Ag2Cl3 (space group R-3c, no. 167) by DFT-PBE → crystal density 4.533 g cm⁻³, average nearest-neighbour interatomic distance 2.654 Å, lattice parameter a 6.680 Å, c-axis lattice parameter 18.32 Å, average Cl-site bond length (4 nearest neighbors) 2.685 Å
BiMgLi2 (space group P4/mmm, no. 123) by PBE+D3(BJ) (remark: without LO-TO splitting) → highest Γ-point phonon frequency 329 1/cm
Li5FeF8 (space group Cmmm) by DFT-r2SCAN → largest local spin magnetic moment μ_spin 4.260 μB
ordered Ca0.5Sr0.5TiO3 (space group Amm2, no. 38) by DFT-r2SCAN → longest Ti bond length in the first coordination shell 2.046 Å
Ti3C2Si (space group P63/mmc), -0.8% biaxial strain in the (0001) plane by DFT-PBE → computed electronic band gap 0.00 eV [measured: unstrained Ti3C2Si (P63/mmc): band gap 0 eV (a metal, no gap)]
Sn2AgAu (space group P3m1, no. 156) by PW91 → electronic density of states near the Fermi level (within about 0.4 eV) 0.371 states/eV per atom
Ti2NbHfO8 (space group Pmmm, no. 47), -3.6% biaxial strain in the (001) plane by DFT-r2SCAN → lattice parameter a 2.953 Å, unit-cell parameter b 6.381 Å, c-axis lattice parameter 6.821 Å, crystal density 6.397 g cm⁻³, average nearest-neighbour interatomic distance 1.947 Å, minimum distance from O to its nearest neighbors 1.873 Å
Ni2PtFe (space group Pmmm, no. 47) by DFT-PBEsol → electronic density of states near the Fermi level (within about 0.2 eV) 1.077 states/eV per atom, mean Fermi velocity ⟨v_F⟩ 2.613 10⁵ m/s, electron spin polarization in an energy window around E_F -55.23 %, largest local spin magnetic moment μ_spin 2.819 μB, intraband plasma frequency ω_p (isotropic average) 5.409 eV, directionally averaged resistivity–mean free path product 7.637 10⁻¹⁶ Ω m²